First-principles data

Crystal & System & Method & Remark & Result \\
\hline
amorphous In-Zn-O with In:Zn = 1:3 & O atom (bonded to 1 In and 3 Zn; 2.77 Å from the defect) at an O vacancy holding two H (charge +2; as one H on metal and a hydroxyl; the missing O was bonded to 4 Zn; nearest metals Zn at 1.9 Å, Zn at 1.9 Å, Zn at 2.1 Å, Zn at 3.2 Å and Zn at 3.4 Å) & r²SCAN & such values missed their lab check; a learned potential made the glass & ¹⁷O quadrupolar coupling constant C_Q -2.07 MHz; electric-field-gradient (EFG) asymmetry η 0.62 \\
amorphous In-Ga-Zn-O (In:Ga:Zn = 1:1:2) & O atom (bonded to 1 In and 2 Ga; 2.95 Å from the defect) at an O vacancy with one H 3.4 Å away (charge -1; as H on metal; the missing O was bonded to 1 Ga and 3 Zn; the metals nearest to the vacant site are Zn at 1.5 Å, Ga at 1.6 Å, Zn at 2.8 Å, Zn at 3.3 Å and Zn at 3.4 Å) & HSE06 on r2SCAN geometries & such values missed their lab check; a learned potential made the glass; metals trap two of the electrons, and in HSE06 such forms are almost never as stable as charge +1 & ¹⁷O quadrupolar coupling constant C_Q 6.07 MHz \\
amorphous In-Ga-Zn-O (In:Ga:Zn = 5:1:6) & O atom (bonded to 4 Zn; 3.87 Å from the defect) at interstitial H (charge -1; as H on metal; nearest metals Zn at 1.6 Å, Zn at 1.7 Å, In at 3.1 Å, In at 3.4 Å and Zn at 3.4 Å) & HSE06 on r2SCAN geometries & such values missed their lab check; a learned potential made the glass; usually not the lowest form at this charge; includes a lasting rearrangement of the glass & ¹⁷O quadrupolar coupling constant C_Q 1.56 MHz \\
amorphous In-Zn oxide (In:Zn = 1:2) & O atom (bonded to 5 Zn at 1.93 to 2.16 Å), defect-free, quenched sample 4 & HSE06 on r2SCAN geometries & such values missed their lab check; a learned potential made the glass & ¹⁷O quadrupolar coupling constant C_Q 3.01 MHz \\
amorphous In-Ga-Zn-O (In:Ga:Zn = 1:1:4) & O atom (bonded to 1 In, 2 Ga and 1 Zn at 1.87 to 2.25 Å), melt-quench model no. 6, without defects & r²SCAN & such values missed their lab check; a learned potential made the glass & ¹⁷O quadrupolar coupling constant C_Q 2.03 MHz; electric-field-gradient (EFG) asymmetry η 0.84 \\
amorphous In-Ga-Zn-O (In:Ga:Zn = 10:1:1) & O atom (bonded to 3 In and 1 Ga at 1.90 to 2.29 Å), melt-quench model no. 5, without defects & r²SCAN & such values missed their lab check; a learned potential made the glass & ¹⁷O quadrupolar coupling constant C_Q -1.61 MHz; electric-field-gradient (EFG) asymmetry η 0.78 \\
amorphous In-Ga-O with In:Ga = 1:2 & O atom (bonded to 3 Ga; 2.69 Å from the defect) at an O vacancy holding two H (charge +2; as one H on metal and a hydroxyl; the missing O was bonded to 2 Ga; nearest metals Ga at 1.8 Å, Ga at 2.0 Å, Ga at 2.7 Å, In at 3.3 Å and In at 3.5 Å) & r²SCAN & such values missed their lab check; a learned potential made the glass & ¹⁷O quadrupolar coupling constant C_Q 5.84 MHz; electric-field-gradient (EFG) asymmetry η 0.78 \\
InGaZnO4 (amorphous) & O atom (bonded to 2 In, 1 Ga and 1 Zn; 3.46 Å from the defect) at an O vacancy (charge +2; the missing O was bonded to 1 In, 1 Ga and 2 Zn; nearest metals Zn at 1.9 Å, Ga at 2.0 Å, Zn at 2.4 Å, In at 2.5 Å and Ga at 3.2 Å) & LAK on r2SCAN geometries & such values missed their lab check; a learned potential made the glass & ¹⁷O quadrupolar coupling constant C_Q -1.37 MHz \\